Computed values

## InGaZnO4, primary O recoil, layered, Ga/Zn-ordered structure, axes b < a < c, bonded to 2 Ga and 2 Zn, 182-atom cell at 0 K, kicked about 3° off the line of one of its bonds, towards that neighbour, 3° from pointing at a bonded neighbour, 82° from the c axis, on a line that passes 0.1 Å from the Ga atom 1.9 Å ahead
r2SCAN molecular dynamics results
remark: this method missed its lab check in oxides; may be off, as a trajectory didn't conserve energy well
Ed (any lasting lattice damage): 34.2 eV
threshold displacement energy for Frenkel pair formation (not necessarily involving the struck atom): 34.2 eV